Computed values

| crystal | space group | system | method | remark | energy of substitution [eV] |
|---|---|---|---|---|---|
| Ru-Ni-Al compound Ru₆NiAl₇ | No. 148 | Zn atom occupying an Al lattice site (next to 1 Ni and 7 Ru), 1/14 substitution | PET-OMat-S (machine-learned potential) | - | 1.65 |
| ordered LaAs₀.₈Sb₀.₂ | No. 71 | Te atom occupying an As lattice site (site 1 of 2), 1/12 substitution | HSE06 | doubtful: it includes the strain energy of another functional's geometry | -0.74 |
| Sc5GeTe5 | P-1 | I substituting for Te (site 3 of 3), 1 in 15 | r2SCAN+SOC | doubtful: it includes the strain energy of another functional's geometry | 0.47 |
| Pb₃Sn₂HgTe₆ (lead tin mercury telluride) | No. 6 | Sb atom occupying a Te lattice site (next to 5 Pb and 1 Sn), 1/12 substitution | HSE06 | doubtful: it includes the strain energy of another functional's geometry | 1.22 |